Computed values

With PBEsol+D3, we obtain for Bi3S4SbTe2 (Cm, no. 8) (remark: doubtful: it includes the strain energy of another functional's geometry) a ΔE_mix vs. R3m Bi2S2Te and R3m Sb2S2Te of -4.950 meV per atom.